Calculated properties

Crystal, Symmetry, System, Method, Remark, Result
Al₂GaN₄Sc, "Pm, monoclinic", -0.5% biaxial strain in the (100) plane, DD-RSH-CAM, -, calculated E_gap 4.86 eV
InRuSc₂, "P4/mmm, tetragonal", -, r2SCAN+SOC, -, ΔEf -0.68 eV/atom
HgNi, "Pm-3m, cubic", -0.75% biaxial strain in the (001) plane, HISS, -, DOS near EF (about ±0.2 eV) 0.349 states/eV per atom; average Fermi velocity 9.904 10⁵ m/s; elastic strain energy -0.196 meV per atom; average of the two in-plane principal stresses (tension taken as positive) 0.296 GPa
Ni2TaPO7, Cm, -, DFT (PBEsol), not the ground state, harmonic mean of the directional hole effective masses 3.899 m_e; shear modulus (VRH average) 44.83 GPa; modulus of elasticity (Hill average) 120.4 GPa; max. atomic spin moment ms 1.585 μ_B; νH 0.343; isotropic aggregate VP 5.733 km/s
Ag₂Br₃INa₂, "P4/mmm, tetragonal", -, DFT (PBEsol), -, electron effective mass 0.21 m_e
In₂MgO₆Zn₂, "R3m, rhombohedral", -, HISS, -, calculated E_gap 3.44 eV
BiGaHRb, "P3m1, trigonal", -, MACE-MPA-0 (machine-learned potential), -, average volume per atom 28.3 Å^3/atom
stannite Cu2CdSiTe4, I-42m, "-3% uniaxial strain along [100], other dimensions held", HSE06 hybrid DFT, -, calculated lowest direct band-gap energy E_dir 1.369 eV; elastic strain energy 5.870 meV per atom; tension-positive uniaxial stress -2.249 GPa